formula; space group; case; functional; result
Y3N2(11-20); R-3m, #166; film thickness 3.5 Å; GAM; density of states within about 0.2 eV of the Fermi level 0.953 states/eV per atom
Ti4C3Bi(11-20); R-3m, #166; film thickness 6.3 Å; r2SCAN+SOC; work function 3.6 eV